Computed values

MgZnCd5Te7 (Cm, No. 8) by DFT (LDA) (remark: doubtful: it includes the strain energy of another functional's geometry) → energy relative to the composition-weighted average of Mg2Cd5Te7 and Zn2Cd5Te7 in their Imm2 forms 1.260 meV atom⁻¹